Computed values

According to DFT-HSE06, Mn on Ga's site next to S on N's site in wurtzite GaN (P63mc) (charge +1, spin 2, about Cs symmetry, nucleus: N with 4 Ga at 1.96 to 1.98 Å, 2.75 Å from the atom with the most spin) has a principal ¹⁴N hyperfine value (smallest in size) of 2.54 MHz, a principal ¹⁴N hyperfine value (middle in size) of 2.76 MHz, a principal ¹⁴N hyperfine value (largest in size) of 4.18 MHz and a core-polarization part of the isotropic ¹⁴N hyperfine coupling of -0.18 MHz. At the DFT-HSE06 level, K_Al in AlN (aluminum nitride) (charge -1, spin 1/2, about Cs symmetry, nucleus: N with 3 Al at 1.88 to 1.91 Å and 1 K at 2.29 Å, with the most spin) shows a principal ¹⁴N hyperfine value (smallest in size) of -13.5 MHz, a principal ¹⁴N hyperfine value (middle in size) of -13.5 MHz, a principal ¹⁴N hyperfine value (largest in size) of 100 MHz and a core-polarization part of the isotropic ¹⁴N hyperfine coupling of -37.8 MHz. At the DFT-HSE06 level, a nearest-neighbor B_N–Mg_B pair in hexagonal BN (at the measured lattice, charge 0, spin 1/2, about C1 symmetry, nucleus: N with 3 B at 1.44 to 1.45 Å, 3.15 Å from the atom with the most spin, mean of 2 alike) shows a principal ¹⁴N hyperfine value (smallest in size) of 2.33 MHz, a principal ¹⁴N hyperfine value (middle in size) of 2.40 MHz, a principal ¹⁴N hyperfine value (largest in size) of 5.92 MHz and a core-polarization part of the isotropic ¹⁴N hyperfine coupling of -1.02 MHz.